Simulation summary

Within r2SCAN, a neutral Zn-on-Ge antisite in Cu2ZnGeS2Te2 (space group Fmm2) (32-atom cell) is found to have a DOS near EF (about ±0.4 eV) of 0.266 states/eV per atom.
Substitutional Se on the S site in AgCuS (space group No. 63) (substituted fraction x = 1/8) was studied in LDA (remark: doubtful: it includes the strain energy of another functional's geometry), where its ΔE_sub equals 0.5 eV.
LaAlGe (space group No. 194) was studied in vdW-DF3-opt2, where its DOS near EF (about ±0.4 eV) equals 0.425 states/eV per atom.
Within vdW-DF2, substitutional Ru on the Ir site in HfMnIr2 (space group No. 225) (substituted fraction x = 1/16) (remark: doubtful: it includes the strain energy of another functional's geometry) is found to have a ΔE_sub of 0.3 eV.
Within PBEsol, substitutional Sn on the Cr site (site 1 of 2) in MnCr2TiSe6 (space group No. 146) (substituted fraction x = 1/6) is found to have a total magnetization of the cell of 0.996 Bohr magnetons and a largest local magnetic moment (spin contribution) of 3.654 Bohr magnetons.
a La5Ag4Al(1 0 1) slab (space group No. 123) (d_slab = 11.0 Å) was studied in r2SCAN, where its DOS near EF (about ±0.2 eV) equals 0.915 states/eV per atom.
Within B1WC, substitutional K on the Ba site in BaLaF5 (space group No. 15) (substituted fraction x = 1/6) is found to have a theoretical largest energy gap near the Fermi level of 8.475 eV, a theoretical energy of the lowest unoccupied state relative to the highest occupied state of 0.000 eV, a total magnetization of the cell of 1 Bohr magnetons and a largest local magnetic moment (spin contribution) of 0.059 Bohr magnetons.
a MgCuP(1 1 0) slab (space group No. 216) (d_slab = 6.1 Å) was studied in N12-SX, where its theoretical bandgap energy equals 0.8 eV.
Within HLE17, As substituting for S (next to 1 In, 2 Mg and 1 Sc) in MgScInS4 (space group Imma) (1 in 16) is found to have a total magnetization of the cell of 1 Bohr magnetons and a largest local magnetic moment (spin contribution) of 0.414 Bohr magnetons.
Within optB86b-vdW, substitutional In on the W site in tetragonal BaWO4 (substituted fraction x = 1/8) is found to have a total magnetization of the cell of 2.995 Bohr magnetons and a largest local magnetic moment (spin contribution) of 0.520 Bohr magnetons.
Within r²SCAN+SOC, substitutional Li on the Au site (site 6 of 7) in Pd2Au7CuSn6 (space group No. 6) (substituted fraction x = 1/14) (remark: doubtful: it includes the strain energy of another functional's geometry) is found to have a ΔE_sub of -1.1 eV.
Within r²SCAN+D3(BJ), a sheet of ZrGeSeTe3 (space group No. 36) (1L) is found to have a theoretical minimum direct energy gap of 1.229 eV.
Within r2SCAN, substitutional In on the Al site in γ-TiAl (space group No. 123) (substituted fraction x = 1/16) is found to have a DOS near EF (about ±0.4 eV) of 0.797 states/eV per atom.
Within rVV10, a HfMn4As2(1 0 0) slab (space group No. 136) (d_slab = 10.4 Å) (remark: doubtful) is found to have a net spin moment of 0.4 μB per atom.
Within HSE06, a Cs2NaCrF6(1 1 0) slab (space group No. 225) (d_slab = 12.2 Å) is found to have a net spin moment of 0.3 μB per atom.
Within BEEF-vdW, Rh substituting for Nb (site 2 of 3) in 4H-NbSe2 (space group P-6m2) (1 in 12) is found to have a DOS near EF (about ±0.4 eV) of 0.720 states/eV per atom.
Within r2SCAN, a neutral Se monovacancy (site 1 of 5) in MgZn6Se5Te2 (space group No. 160) (42-atom supercell, referenced to the pure elements) is found to have a defect formation energy of 3.9 eV.
Within PBEsol, Ag2HgGeTeS3 (space group No. 1) (remark: doubtful: the gap is so narrow that the bands may be inverted) is found to have an electron effective mass of 0.07 m₀.
CaLaPd5As2 (space group No. 123) was studied in HSE06, where its DOS near EF (about ±0.4 eV) equals 0.214 states/eV per atom.
Fe substituting for Co in Ba2CoReO6 (space group Fm-3m) (1 in 4) was studied in r2SCAN (remark: not the ground state; doubtful), where its total magnetization of the cell equals 9 Bohr magnetons and its largest local magnetic moment (spin contribution) equals 3.858 Bohr magnetons.
Within r2SCAN, Ca3Pd2 (space group No. 127) is found to have a unit-cell edge length a of 7.785 Å, a cell length c of 4.159 Å, a theoretical density of 4.388 g/cm3, an avg. NN distance rNN of 2.971 Å and a minimum interatomic distance of 2.824 Å.
Within r2SCAN, a neutral Ba-on-Pb antisite in BaPbCl4 (space group P4/mmm) (24-atom cell) is found to have an avg. 1NN radial relaxation around the defect (+ outward, − inward) of 0.078 Å and a maximum host-atom displacement of 0.078 Å.
Substitutional In on the Fe site in FeZrBr6 (space group No. 12) (substituted fraction x = 1/4) was studied in rVV10 (remark: doubtful: the moment doesn't fit the electron count, so bands are partly filled on this k-mesh), where its total magnetization of the cell equals 3.273 Bohr magnetons and its largest local magnetic moment (spin contribution) equals 3.414 Bohr magnetons.
a LaIr2B2C(1 0 0) slab (space group No. 139) (d_slab = 5.8 Å) was studied in vdW-DF-cx, where its DOS near EF (about ±0.2 eV) equals 0.414 states/eV per atom.